First-principles data

compound  space group  case  theory  remark  result
BaIrGa2  R-3m  -  r²SCAN  -  theoretical band gap 0.0 eV
Zr12S6Se17Cl  -  sheet  vdW-DF-cx  doubtful  work function Φ 5.1 eV